Computed values

With rev-vdW-DF2, we obtain for the decomposition of adsorbed Al(N(CH$_3$)$_2$)3F to adsorbed Al(N(CH$_3$)$_2$)3 and adsorbed F on RuAl(110) terminated by both Al and Ru (remark: a much lower path may exist) a Al-F distance in the transition state (breaking bond) of 2.43 Å, a magnitude of the transition state's imaginary frequency (rigid slab) of 86 cm-1, a net Bader charge on the adsorbate in the transition state of -0.80 e and a zero-point correction to the forward barrier of -0.10 eV.